DFT results

r²SCAN predicts that the (100) rock-salt manganese mononitride surface (remark: on (100), O next to Mn, H to Mn and N) has a r2SCAN activation energy for dissociation of adsorbed H2O of 0.53 eV, a r2SCAN E_act for surface dissociation of H2O (gas-phase initial state) of 0.16 eV and an energy of the H2O dissociation transition state with the r2SCAN functional of 0.159 eV.